Simulation summary

rev-vdW-DF2//r2SCAN+rVV10 gives the reaction O-Ni(acac)* + H2O → O-Ni(OH)* + Hacac (co-reactant's ligand exchange; following O-H* + Ni(acac)2 → O-Ni(acac)* + Hacac; the grafted Ni is bonded to one O and one OH of the surface) on hydroxylated (101) surface of α-cristobalite SiO2, 4.9 OH nm⁻², all single silanols (1.63 nm² cell) (remark: not checked against measurements; its electronic state is in doubt) a reaction energy (from the separated reactants to the adsorbed products, before desorption) of 0.27 eV and a desorption energy of the gaseous product of 1.13 eV.
r2SCAN+rVV10//rev-vdW-DF2 predicts that the CH3OH* → CH3O* + H* step on Mo(110) with a PhCH3 precoverage of 1.1 nm⁻² (1.75 nm² cell) (remark: not checked against measurements) has a reaction energy (each species adsorbed separately) of -1.75 eV.
RPBE//rev-vdW-DF2 gives the dissociation of adsorbed CH3OH into adsorbed CH2OH and H on Rh(111) at an EtCp precoverage of 1.9 nm⁻² (1.57 nm² cell) (remark: not checked against measurements) a reaction energy (each species adsorbed separately) of 0.25 eV.
RPBE//rev-vdW-DF2 gives the reaction Zr(CH3O)(MeCp)(CH3)* → Zr(CH3O)(MeCp)* + CH3* on Al-terminated D023-ZrAl3(110) (remark: this method puts whole depositions too far uphill) a reaction energy (each species adsorbed separately) of -0.48 eV.
rev-vdW-DF2 gives the dissociation of adsorbed CCOH into adsorbed CCO and H on Ir(100) (remark: not checked against measurements) a reaction energy (each species adsorbed separately) of -0.44 eV.
r2SCAN+rVV10//rev-vdW-DF2 gives the reaction CH3N(CH3)CH2CH2NCH3* → CH3N(CH3)CH2CHNCH3* + H* on Al-terminated Ni2Al3(10-11) (remark: not checked against measurements) a reaction energy (each species adsorbed separately) of -0.22 eV.
rev-vdW-DF2 predicts that the decomposition of Al(CH3)2(Cp)* into Al(CH3)2* and (Cp)* on Al/Ru-terminated RuAl(110) (remark: this method puts whole depositions too far uphill; an adsorbate's ring lies on the surface, and has nearly left its metal) has a reaction energy (each species adsorbed separately) of -0.24 eV.
RPBE//rev-vdW-DF2 gives the reaction Hf(NH2)Cp2Cl* → HfCp2(NH)Cl* + H* on Hf/N-terminated HfN(100) (remark: this method puts whole depositions too far uphill) a reaction energy (each species adsorbed separately) of -0.30 eV.
rev-vdW-DF2 predicts that CCCCC(ads) → CCC(ads) + C2(ads) on η2-phase CuAl(001), Al/Cu-terminated, Miller indices referred to axes b < c < a (remark: not checked against measurements) has a reaction energy (each species adsorbed separately) of 1.25 eV.
optB88-vdW//rev-vdW-DF2 predicts that the reaction Cu(hfac)(cod)* → Cu(cod)* + hfac* on Al/Cu-terminated θ-CuAl2(101) (cod: 1,5-cyclooctadiene, hfac: hexafluoroacetylacetonate) (remark: this method puts whole depositions too far uphill; the surface itself rearranges) has a reaction energy (each species adsorbed separately) of -0.45 eV.
rev-vdW-DF2 predicts that the elementary step Pt(CH2)(CH3)(CO)2* + * → Pt(CH3)(CO)2* + CH2* on Pt(111) (remark: this method puts whole depositions too far uphill; a bond is so stretched that an adsorbate may be little more than its pieces; a ligand is bound by another atom than usual) has a reaction energy (each species adsorbed separately) of 0.14 eV.
RPBE//rev-vdW-DF2 gives the reaction cyclo[C(CH3)(NCH3)N(CH3)SiH]* → SiHC(CH3)(NCH3)2* on Ni/Si-terminated NiSi(010) (axes b < a < c) (remark: not checked against measurements) a reaction energy (each species adsorbed separately) of -0.19 eV.